compound  space group  case  theory  work function [eV]
AlRu2Mn2 (105)  I4/mmm  -  r²SCAN  4.65
CoZr6Hf20C27 (100)  Fm-3m  spin polarization neglected  r²SCAN  4.17
HfFe4P2  P42/mnm  (211) surface  r²SCAN  4.35
Heusler SnTiCo2 (221)  Fm-3m  -  PBEsol  3.96